First-principles data

## Pb5Mg3S7Se (#160), +1.6% equibiaxial strain in (0001), other strain components zero
GGA-PBEsol results
E(ε) − E(0): 4.775 meV per atom
average of the two in-plane principal stresses (tension taken as positive): 2.073 GPa

## LaRbF4 (#166), +1.6% equibiaxial strain in (0001), other strain components zero
optB88-vdW results
E(ε) − E(0): 3.884 meV per atom
average of the two in-plane principal stresses (tension taken as positive): 1.976 GPa

## Cu4Ni2Co (#44), uniaxial ε_[010] = +2.25%, ε⊥ = 0
EAM (force field) results
E(ε) − E(0): 3.168 meV per atom
applied uniaxial stress (σ > 0 for tension): 3.738 GPa

## NdGeSi (#74), (001) biaxial strain, ε = -1.5%
PET-OMat-S (machine-learned potential) results
remark: doubtful: it relaxed to a cell whose proportions differ from the given one's by over 8%
E(ε) − E(0): 2.519 meV per atom
average of the two in-plane principal stresses (tension taken as positive): -1.337 GPa

## Al5CuMoW (#123), (001) biaxial strain, ε = +1.6%
PW91 results
E(ε) − E(0): 8.052 meV per atom
average of the two in-plane principal stresses (tension taken as positive): 5.285 GPa

## SnTi2Pb3O9 (#99), +1.5% equibiaxial strain in (001), other strain components zero
GGA-PBE results
remark: doubtful: it includes the strain energy of another functional's geometry
E(ε) − E(0): -9.143 meV per atom

## 21R-silicon carbide, (0001) biaxial strain, ε = -1%
EDIP (force field) results
E(ε) − E(0): 3.373 meV per atom
average of the two in-plane principal stresses (tension taken as positive): -5.257 GPa

## GeSbSe (Pnna), -1.5% biaxial strain in the (001) plane
PBE+D3(BJ) results
E(ε) − E(0): 2.734 meV per atom
average of the two in-plane principal stresses (tension taken as positive): -1.010 GPa

## Mg3Sb2 (P-3m1), -1.5% biaxial strain in the (0001) plane
GGA-PBEsol results
E(ε) − E(0): 3.838 meV per atom
average of the two in-plane principal stresses (tension taken as positive): -1.634 GPa

## PtSrSb (#187), (0001) biaxial strain, ε = +1.5%
GGA-PBEsol results
remark: doubtful
E(ε) − E(0): 6.144 meV per atom

## rutile tin dioxide, under +1.5% shear between [100] and [001]
GGA-PBE results
E(ε) − E(0): 0.755 meV per atom
shearing stress (τ): 1.271 GPa

## IrPtSi2 (#31), (001) biaxial strain, ε = -1%
PET-OMat-S (machine-learned potential) results
E(ε) − E(0): 3.540 meV per atom
average of the two in-plane principal stresses (tension taken as positive): -3.813 GPa

## hexagonal WO3 (P6/mmm), -1% biaxial strain in the (10-10) plane
SevenNet-0 (machine-learned potential) results
E(ε) − E(0): 4.410 meV per atom
average of the two in-plane principal stresses (tension taken as positive): -4.591 GPa

## W2ZnCdO8 (#3), (100) biaxial strain, ε = -1.5%
PET-OMat-S (machine-learned potential) results
E(ε) − E(0): 3.455 meV per atom
average of the two in-plane principal stresses (tension taken as positive): -2.969 GPa

## yttrium orthoaluminate (YAlO3) (#167), (0001) biaxial strain, ε = -1.5%
GGA-PBE results
E(ε) − E(0): 7.404 meV per atom
average of the two in-plane principal stresses (tension taken as positive): -7.471 GPa

## Ni2Co2GeSi3 (#6), (001) biaxial strain, ε = +3%
SevenNet-0 (machine-learned potential) results
E(ε) − E(0): 12.45 meV per atom
average of the two in-plane principal stresses (tension taken as positive): 5.173 GPa

## rock-salt lithium chloride, (110) biaxial strain, ε = +2.4%
rSCAN results
E(ε) − E(0): 3.499 meV per atom
average of the two in-plane principal stresses (tension taken as positive): 1.722 GPa

## SnSi2O6 (#21), uniaxial [010] strain of +2%
PET-OMat-S (machine-learned potential) results
E(ε) − E(0): 1.020 meV per atom
applied uniaxial stress (σ > 0 for tension): 1.015 GPa

## CuGaW2O8 (P2), -2% uniaxial strain along [100]
GGA-PBE results
E(ε) − E(0): 2.446 meV per atom
applied uniaxial stress (σ > 0 for tension): -3.296 GPa

## Al4PSb3 (#115), under +3% shear between [001] and [110]
PET-MAD-S 1.6 (machine-learned potential) results
E(ε) − E(0): 3.007 meV per atom
shearing stress (τ): 1.227 GPa

## Ge5Si9 (#8), under +1.2% shear between [001] and [010]
Tersoff (force field) results
E(ε) − E(0): 0.610 meV per atom
shearing stress (τ): 0.789 GPa

## sodium tetrafluoroaurate (NaAuF4) (#140), +2% equibiaxial strain in (110), other strain components zero
GGA-PBEsol results
E(ε) − E(0): 3.065 meV per atom
average of the two in-plane principal stresses (tension taken as positive): 1.654 GPa

## SnGeSi8 (R3m), -0.75% biaxial strain in the (0001) plane
GFN1-xTB (tight binding) results
E(ε) − E(0): 1.291 meV per atom
average of the two in-plane principal stresses (tension taken as positive): -1.127 GPa

## Sn2LaKO6 (#123), (001) biaxial strain, ε = +0.8%
PET-OMat-S (machine-learned potential) results
E(ε) − E(0): 1.528 meV per atom
average of the two in-plane principal stresses (tension taken as positive): 2.174 GPa